DFT-PBEsol predicts that Sc3Mg4Al (space group P4mm) has a calculated band gap of 0.0 eV.
DFT-HSE06 gives TiAs2O7 (space group C2/c) a calculated band gap of 4.6 eV.